Simulation summary

* Au in Fm-3m, P on Au's site: r²SCAN (remark: the same calculation in PBEsol missed its lab check) lowest eigenvalue of the elastic dipole tensor (positive for lattice expansion) 1.2 eV, intermediate eigenvalue of the elastic dipole tensor (positive for lattice expansion) 1.2 eV, elastic dipole tensor, max. principal value (> 0 for expansion) 1.5 eV
* amorphous In-Zn oxide (In:Zn = 1:3), O atom (neighbours Zn at 1.96 Å (which has 4 O), Zn at 2.01 Å (4 O), Zn at 2.12 Å (5 O), In at 2.13 Å (5 O)), defect-free, quenched sample 7, 1 eV broadening, energy scale calibrated to ZnO's measured peak: r²SCAN with half a core hole (remark: such values missed their lab check; a learned potential made the glass) onset energy of the oxygen K-edge NEXAFS spectrum at the 0.25 Mb level 531.54 eV, spectral centroid Ec of the oxygen K-edge absorption in the range 528 to 548 eV 538.46 eV, location of the 1st of 2 maxima in the O K-edge absorption cross-section 535.8 eV, O K-edge NEXAFS peak energy (2nd peak out of 2) 543.8 eV
* P-site vacancy close to the Al2O3/InP(001) interface (In-terminated substrate), 4.9 Å into the InP from interface 2, the lower cation-terminated (001) face of InP against Al2O3, at a site bonded to 4 In: HSE06 (remark: one site in one model) M_tot (spin) for charge state -1 0.00 μ_B, shortest distance between In atoms on opposite sides of the vacancy, charge state -1 3.10 Å
* one iridium atom incorporated on the rhodium sublattice of RhAl at 2.3 Å below the Al/Rh-terminated (110) face: RPBE on rescaled rev-vdW-DF2 geometries (remark: the same calculation in rev-vdW-DF2 missed its lab check on pure metals; reference state: run without spin, though it may be magnetic) E_seg (vs. equivalent site 4.3 Å deep, negative when this site is preferred) 0.04 eV
* MgO in No. 225, Fe at the Mg position (Fe_Mg), net spin 5 μB at charge +1 and 4 μB at charge 0: HSE06 (remark: such energies were too low in their lab check) vertical optical emission energy, conduction band to defect, charge +1 before capture 2.32 eV, vertical photoionization energy for electron emission from charge state 0 4.77 eV, vertical emission energy for radiative hole capture at charge state 0 1.77 eV, vertical photoionization energy for hole emission from charge state +1 4.22 eV
* amorphous Si2N2O with 1.7 × 10¹⁴ NH2/cm², 3.4 × 10¹⁴ OH/cm² and 3.4 × 10¹⁴ NH/cm², etch step (*O)Si(OH)3 + H2O(g) → *OH + Si(OH)4(g) (H2O breaking the last Si-O back bond, with a neighbouring group of the surface as the proton's relay; once the site has reacted with 2 H2O), at the Si that starts bonded to O at 1.62, O at 1.62, O at 1.63 and O at 1.63 Å, whose 1.62 Å bond breaks, 1.18 nm² cell: r²SCAN+rVV10 (remark: one patch of a glass that a learned potential made; one site of one small amorphous model; the surface is metastable, as it has a lower form) vacuum-referenced highest occupied eigenvalue of the slab prior to the step -5.84 eV, slab conduction band minimum (CBM) including surface states, relative to vacuum, before reaction -1.36 eV
* cleavage of the Si–O bond by aqueous F⁻ in the Si(OSiH3)F2-OSiH3 cluster model of SiO2, 2 further explicit waters, etchant at 1 mol/L, a second alternative to the lowest path found, associative path: ωB97M-V/SMD//B3LYP-D4 (remark: this method missed its lab check; rough, as a constrained structure stands in for a saddle) largest free energy barrier at 25 °C measured from the reactants or any preceding minimum 65.1 kJ/mol
* SiF4 on Si-terminated tetragonal WSi2(112) with 9.6 preadsorbed F atoms per nm², 1.24 nm² cell: RPBE//rev-vdW-DF2 (remark: the same calculation in rev-vdW-DF2 missed its lab check on clean surfaces; the surface itself rearranges; may include a further rebuilding of the surface) adsorbate binding energy (negative = attractive) 0.08 eV, ΔE_ads relative to the clean surface (positive = weaker adsorption) 0.01 eV